Calculated properties

TiSe2, Zr substituting for Ti in a sheet, 1 in 12 | PBE | ionization potential (IP) 5.37 eV
TiHfCN (R3m), v(C) (q = 0), 64-site supercell | r2SCAN (remark: doubtful) | mean density of states in a window of roughly ±0.4 eV centred on EF 0.254 states/eV per atom
Ba2SrCdGe4Si (Cm) | PBEsol | energy relative to the composition-weighted average of Sr3CdGe4Si and Ba3CdGe4Si in their Cm forms 2.208 meV atom⁻¹
rock-salt NbC (Fm-3m), (001) surface, 8.9 Å film | PBE (remark: doubtful: it includes the strain energy of another functional's geometry) | surface energy per unit area 1.39 J/m2 [experimental value: NbC (Fm-3m): mean surface energy 2.35 J/m²]
NiAs-type palladium monotelluride, Au(Pd), substitution level 1/16 | SevenNet-0 (machine-learned potential) | substitution energy E_sub 0.81 eV
ordered Sn0.2Si0.8C (R3m) | GFN1-xTB (tight binding) | computed largest eigenvalue gap in the neighborhood of the Fermi level 2.030 eV | computed E_LUMO − E_HOMO 2.030 eV
Hg2ZnS2Se (P3m1), (11-20) surface, 6.2 Å film | HSE06 | computed VBM–CBM gap 2.00 eV
1T-lithium titanium disulfide (P-3m1), Li(Ti) (q = 0), 36-site supercell | PBEsol | mean density of states in a window of roughly ±0.4 eV centred on EF 0.366 states/eV per atom
ordered LaMg0.75Zn0.25 (Im-3m), v(Mg) (q = 0), 32-atom simulation cell, with respect to the elemental phases | r2SCAN | defect formation energy 0.96 eV
Pd3P2S8 (P-3m1), sheet, 3 layers | LDA | electron effective mass 1.63 m0
In2Sb2SeTe5 (Cm), Bi(Te) (site 4 of 5), dopant: Bi, 20% | PBE+D3(BJ) | mean density of states in a window of roughly ±0.4 eV centred on EF 0.366 states/eV per atom
ordered Sn0.5Ge0.5N (Ima2), (010) face, 11.7 Å thin film | RPBE | conduction band minimum below the vacuum level 3.58 eV